## β-Si3N4(0001) with 6.0 NH2 and 6.0 NH per nm², reaction N-Zr(C5H5)(NH2)(NMe2)* + NH3 → N-Zr(C5H5)(NH2)2* + HNMe2 (co-reactant's ligand exchange; following N-H* + ZrCp(NMe2)3 → N-Zr(C5H5)(NMe2)2* + HNMe2 and then N-Zr(C5H5)(NMe2)2* + NH3 → N-Zr(C5H5)(NH2)(NMe2)* + HNMe2; the grafted Zr is bonded to one NH of the surface), 1.50 nm² cell
transition-state theory on HSE06-D3(BJ)//r²SCAN+rVV10 with a ωB97M-V cluster correction results
remark: r2SCAN+rVV10 missed its lab check on barriers
log10 of the number of barrier crossings per second per free site from the gas at 1 Torr and 100 °C: -5.5
log10 of the number of barrier crossings per second per free site from the gas at 1 Torr and 200 °C: -3.8
log10 of the number of barrier crossings per second per free site from the gas at 1 Torr and 300 °C: -2.6
log10 of the number of barrier crossings per second per free site from the gas at 1 Torr and 400 °C: -1.8
log10 of the first-order rate constant in s⁻¹ for barrier crossing from the adsorbed state at 100 °C: -0.1
log10 of the first-order rate constant in s⁻¹ for barrier crossing from the adsorbed state at 200 °C: 2.6

## α-cristobalite SiO2(101) with 4.9 single silanols per nm², reaction O-BF2* + H2O → O-BF(OH)* + HF (co-reactant's ligand exchange; following O-H* + BF3 → O-BF2* + HF; the grafted B is bonded to one O of the surface), 1.63 nm² cell
transition-state theory on HSE06-D3(BJ)//r²SCAN+rVV10 with a CCSD(T) cluster correction results
remark: r2SCAN+rVV10 missed its lab check on barriers; the products lie above the transition state
log10 of the number of barrier crossings per second per free site from the gas at 1 Torr and 100 °C: 0.0
log10 of the number of barrier crossings per second per free site from the gas at 1 Torr and 200 °C: 0.1
log10 of the number of barrier crossings per second per free site from the gas at 1 Torr and 300 °C: 0.1
log10 of the number of barrier crossings per second per free site from the gas at 1 Torr and 400 °C: 0.2
log10 of the first-order rate constant in s⁻¹ for barrier crossing from the adsorbed state at 100 °C: 1.7
log10 of the first-order rate constant in s⁻¹ for barrier crossing from the adsorbed state at 200 °C: 4.0

## Si(100)-(2×1), with one H on each dimer atom, etch step (*Si)2(*SiH)Si(NH2) + HCl(g) → (*Si)2SiCl(NH2) + *SiH2 (HCl breaking the Si-Si dimer bond), 1.18 nm² cell
transition-state theory on HSE06-D3(BJ)//r²SCAN+rVV10 with a ωB97M-V cluster correction results
remark: r2SCAN+rVV10 missed its lab check on barriers; a higher saddle may lie on the way
decadic logarithm of the barrier-crossing frequency per vacant site in s⁻¹ from the gas at 1 Torr and 25 °C: -14.1
decadic logarithm of the barrier-crossing frequency per vacant site in s⁻¹ from the gas at 1 Torr and 250 °C: -7.0
decadic logarithm of the barrier-crossing frequency per vacant site in s⁻¹ from the gas at 1 Torr and 600 °C: -3.0

## H-covered Ge(111), reaction GaCH3(g) + H* → GaH(CH3)* (insertion in a surface bond) at a surface Ge atom, 1.25 nm² cell
transition-state theory on HSE06-D3(BJ)//r²SCAN+rVV10 with a CCSD(T) cluster correction results
remark: not checked against measurements
log10 of the number of barrier crossings per second per free site from the gas at 1 Torr, 300 °C: -3.2
log10 of the number of barrier crossings per second per free site from the gas at 1 Torr, 400 °C: -2.3
log10 of the number of barrier crossings per second per free site from the gas at 1 Torr, 500 °C: -1.7
log₁₀ of the first-order rate constant for reaction from the adsorbed state, in s⁻¹, at 300 °C: 4.1
log₁₀ of the first-order rate constant for reaction from the adsorbed state, in s⁻¹, at 400 °C: 5.3
log₁₀ of the first-order rate constant for reaction from the adsorbed state, in s⁻¹, at 500 °C: 6.1

## H-saturated Si(001)-(2×1) surface, reaction GeH3SiH3(g) + H* → SiH3* + GeH4(g) (exchange with a surface group; the molecule's Si atom gives one of its own H atoms to the leaving group, and takes the surface's) at a surface Ge atom next to Si, periodic cell with a 2.36 nm² cross section
transition-state theory on rev-vdW-DF2//r²SCAN+rVV10 results
remark: not checked against measurements
log10 of the number of barrier crossings per second per free site from the gas at 1 Torr and 400 °C: -8.4
log10 of the number of barrier crossings per second per free site from the gas at 1 Torr and 600 °C: -5.8
log10 of the number of barrier crossings per second per free site from the gas at 1 Torr and 800 °C: -4.1
log10 of the number of barrier crossings per second per free site from the gas at 1 Torr and 1000 °C: -2.9
log10 of the first-order rate constant in s⁻¹ for barrier crossing from the adsorbed state at 400 °C: 0.0
log10 of the first-order rate constant in s⁻¹ for barrier crossing from the adsorbed state at 600 °C: 3.0